formula	space group	method	shear modulus G [GPa]	elastic modulus [GPa]	measured
GdCuGe24Si32P5H	P1	DFT-r2SCAN	55	134	-
Cd₄PoTe₃	I4̄2m, no. 121	r²SCAN+rVV10	13	35	-
Sn₃O₂F₂	C2/c, no. 15	r²SCAN+rVV10	19	47	-
Bi₁₁MnO₁₁(SO₃)₆F	P1, no. 1	DFT-r2SCAN	31	79	-
Zr₅CN₄	R3̄m, no. 166	DFT-PBEsol	175	429	-
Cd4Ni3O10	P21/c	DFT-r2SCAN	46	123	-
MgBe₃Se₄	Amm2, no. 38	r²SCAN+rVV10	36	92	-
Th₃PaC₄	Cm, no. 8	DFT-r2SCAN	34	91	-
SrCo₂Al₉	P6/mmm, no. 191	DFT-r2SCAN	68	163	-
In2GaO4	Fd-3m	DFT-r2SCAN	50	135	-
BaSc₂HfInCO	P4/nmm, no. 129	DFT-r2SCAN	35	86	-
Ca₃SbN	P6₃/mmc, no. 194	DFT-r2SCAN	44	103	-
Ba₂Pt₃O₈	R3̄m, no. 166	DFT-r2SCAN	33	90	-
KNiVS4	P42/mnm	r²SCAN+rVV10	9	24	-
AgNb₃F₁₈	R3̄, no. 148	r²SCAN+rVV10	13	33	-
hollandite-type KMn₄O₈	-	DFT-PBEsol	62	165	-
molybdenum phosphide (MoP)	P6̄m2, no. 187	DFT-r2SCAN	146	362	-
RhAuGe₂	P3̄m1, no. 164	DFT-r2SCAN	35	98	-
ZrNb7In20	Amm2	DFT-r2SCAN	60	149	-
Ba₉As₂Se₆	Cmcm, no. 63	DFT-r2SCAN	13	34	-
CsRbHf₄Zr₄N₁₀	Pm, no. 6	DFT-r2SCAN	97	244	-
Cu₈HfTa₇O₂₄	P2, no. 3	DFT-r2SCAN	31	81	-
CaMnGeO₄	Pnma, no. 62	r²SCAN+U	46	120	-
β-iron monoboride	-	DFT-r2SCAN	165	402	Young's modulus 600 GPa (orthorhombic)